At the HSE06 level, HfSr4Ge3O12 (space group P-1) (keeping the Ca4HfGe3O12 lattice) shows a theoretical E_gap of 4.82 eV.
At the r2SCAN level, NiPdP (space group P-62m) (keeping the PdNiAs lattice) shows a near-Fermi-level density of states (DOS, window half-width ≈ 0.2 eV) of 0.654 states/eV per atom.
According to r2SCAN, GaBiAg2Te4 (space group I-4) has a ΔE_f of -0.19 eV atom⁻¹.
At the TM level, GaScIn2N4 (space group Cmmm) shows an average volume per atom of 11.6 Å³/atom.
At the vdW-DF-C09 level, GaAlSe5 (space group I-4) shows a second-order elastic constant C13 of 14.28 GPa, a second-order elastic constant C33 of 99.71 GPa, a second-order elastic constant C44 of 20.22 GPa, a Poisson's ratio ν_H in the Hill approximation of 0.188, a speed of sound (longitudinal, polycrystalline) of 3.630 km/s and a transverse acoustic velocity v_T in polycrystalline form of 2.249 km/s.
According to HSE06, Pt2LaMg2 (space group I4/mmm) has an average volume per atom of 21.2 Å³/atom.
According to PBEsol, PtCoW2 (space group Pmm2) has an average volume per atom of 14.0 Å³/atom.
According to Tersoff (force field), ordered Si0.5Ge0.5 (space group R-3m) (ε_biax = -1.5% in the (0001) plane) has an E_strain of 6.124 meV atom⁻¹ and a mean in-plane stress (negative in compression) of -3.135 GPa.